r²SCAN predicts that Lu₃Al₅O₁₂ [Ia-3d, no. 230] has a high-frequency dielectric constant ε∞ of 3.43, an ionic permittivity of 8.23, a refractive index (RI) of 1.85, a Δn of 0.000, a normal-incidence reflectance below the band gap of 0.089 and an optical polarizability of 22.5 Å³ per formula unit. Experiment gives it a refractive index of 1.84 (garnet, single crystal, at 633 nm).

HSE gives Sr₃Fe₂WO₉ [C2/m, no. 12] a high-frequency dielectric constant ε∞ of 4.83, a refractive index (RI) of 2.20, a Δn of 0.020, a normal-incidence reflectance below the band gap of 0.140 and an optical polarizability of 24.7 Å³ per formula unit.

HSE predicts that Bi₂O₂Te [I4/mmm, no. 139] has a high-frequency dielectric constant ε∞ of 12.6, a refractive index (RI) of 3.54, a Δn of 0.540, a normal-incidence reflectance below the band gap of 0.314 and an optical polarizability of 19.3 Å³ per formula unit.

HSE gives InZr3F15 [R-3c] a high-frequency dielectric constant ε∞ of 2.50, a refractive index (RI) of 1.58, a Δn of 0.001, a normal-incidence reflectance below the band gap of 0.051 and an optical polarizability of 18.8 Å³ per formula unit.

r²SCAN gives Y₃Si₃O₁₀F [P2₁/c, no. 14] a high-frequency dielectric constant ε∞ of 3.07, an ionic permittivity of 6.55, a refractive index (RI) of 1.75, a Δn of 0.036, a normal-incidence reflectance below the band gap of 0.075 and an optical polarizability of 20.6 Å³ per formula unit.

HSE predicts that Y₂CoF₈ [C2/m, no. 12] has a high-frequency dielectric constant ε∞ of 2.31, a refractive index (RI) of 1.52, a Δn of 0.047, a normal-incidence reflectance below the band gap of 0.043 and an optical polarizability of 10.5 Å³ per formula unit.

HSE predicts that Bi2ZnPdO6 [R3] has a high-frequency dielectric constant ε∞ of 7.07, a refractive index (RI) of 2.66, a Δn of 0.092, a normal-incidence reflectance below the band gap of 0.206 and an optical polarizability of 20.2 Å³ per formula unit.

HSE predicts that Ir(SO4)2 [C2/m] has a high-frequency dielectric constant ε∞ of 3.33, a refractive index (RI) of 1.82, a Δn of 0.620, a normal-incidence reflectance below the band gap of 0.085 and an optical polarizability of 14.7 Å³ per formula unit.

r2SCAN and HSE06 gives NpO₂ [Fm-3m, no. 225] a high-frequency dielectric constant ε∞ of 5.10, an ionic permittivity of 14.3, a refractive index (RI) of 2.26, a Δn of 0.000, a normal-incidence reflectance below the band gap of 0.149 and an optical polarizability of 5.52 Å³ per formula unit.

HSE predicts that ZnGa₂GeN₄ [I-42m, no. 121] has a high-frequency dielectric constant ε∞ of 5.20, a refractive index (RI) of 2.28, a Δn of 0.005, a normal-incidence reflectance below the band gap of 0.152 and an optical polarizability of 12.6 Å³ per formula unit.

r²SCAN predicts that AgZnPS₄ [Pna2₁, no. 33] has a high-frequency dielectric constant ε∞ of 5.81, an ionic permittivity of 2.74, a refractive index (RI) of 2.41, a Δn of 0.064, a normal-incidence reflectance below the band gap of 0.171 and an optical polarizability of 21.5 Å³ per formula unit.

HSE predicts that In₂Se₃ [Imm2, no. 44] has a high-frequency dielectric constant ε∞ of 6.66, a refractive index (RI) of 2.58, a Δn of 0.036, a normal-incidence reflectance below the band gap of 0.195 and an optical polarizability of 22.7 Å³ per formula unit. Experimentally, In2Se3 (phase not stated) has an electronic permittivity of 9.53.

HSE gives Sr₂Ga₂O₅ [Pbca, no. 61] a high-frequency dielectric constant ε∞ of 3.21, a refractive index (RI) of 1.79, a Δn of 0.009, a normal-incidence reflectance below the band gap of 0.080 and an optical polarizability of 13.0 Å³ per formula unit.

r2SCAN+U and HSE06 gives CuMnVO₄ [Cmcm, no. 63] a high-frequency dielectric constant ε∞ of 5.20, an ionic permittivity of 11.0, a refractive index (RI) of 2.28, a Δn of 0.287, a normal-incidence reflectance below the band gap of 0.152 and an optical polarizability of 11.3 Å³ per formula unit.

HSE predicts that ZnNiO₂ [R-3m, no. 166] has a high-frequency dielectric constant ε∞ of 4.67, a refractive index (RI) of 2.16, a Δn of 0.009, a normal-incidence reflectance below the band gap of 0.135 and an optical polarizability of 4.97 Å³ per formula unit.

HSE predicts that RbGe₃NbO₉ [P-6c2, no. 188] has a high-frequency dielectric constant ε∞ of 2.99, a refractive index (RI) of 1.73, a Δn of 0.081, a normal-incidence reflectance below the band gap of 0.072 and an optical polarizability of 21.1 Å³ per formula unit.

HSE gives Ga2TiO5 [P21] a high-frequency dielectric constant ε∞ of 4.02, a refractive index (RI) of 2.01, a Δn of 0.025, a normal-incidence reflectance below the band gap of 0.112 and an optical polarizability of 10.6 Å³ per formula unit.

r²SCAN predicts that NH4CsF2 [Pnma] has a high-frequency dielectric constant ε∞ of 2.13, an ionic permittivity of 5.49, a refractive index (RI) of 1.46, a Δn of 0.020, a normal-incidence reflectance below the band gap of 0.035 and an optical polarizability of 6.63 Å³ per formula unit.

HSE predicts that SrSnV2O8 [C2/c] has a high-frequency dielectric constant ε∞ of 3.34, a refractive index (RI) of 1.83, a Δn of 0.069, a normal-incidence reflectance below the band gap of 0.086 and an optical polarizability of 18.6 Å³ per formula unit.

HSE gives PuPO₄ [P2₁/c, no. 14] a high-frequency dielectric constant ε∞ of 3.48, a refractive index (RI) of 1.86, a Δn of 0.053, a normal-incidence reflectance below the band gap of 0.091 and an optical polarizability of 7.98 Å³ per formula unit.

HSE predicts that Li₂C₂O₄ [P2₁/c, no. 14] has a high-frequency dielectric constant ε∞ of 2.47, a refractive index (RI) of 1.57, a Δn of 0.204, a normal-incidence reflectance below the band gap of 0.049 and an optical polarizability of 6.04 Å³ per formula unit.

HSE gives Sr5OS4 [I4] a high-frequency dielectric constant ε∞ of 4.09, a refractive index (RI) of 2.02, a Δn of 0.001, a normal-incidence reflectance below the band gap of 0.115 and an optical polarizability of 30.7 Å³ per formula unit.

r2SCAN+U and PBEsol+U gives Ca₂CoZrO₆ [P2₁/c, no. 14] a high-frequency dielectric constant ε∞ of 7.63, an ionic permittivity of 17.5, a refractive index (RI) of 2.76, a Δn of 0.076, a normal-incidence reflectance below the band gap of 0.219 and an optical polarizability of 18.8 Å³ per formula unit.

HSE predicts that vanadomalayaite (CaVSiO₅) has a high-frequency dielectric constant ε∞ of 4.14, a refractive index (RI) of 2.03, a Δn of 0.331, a normal-incidence reflectance below the band gap of 0.116 and an optical polarizability of 11.0 Å³ per formula unit.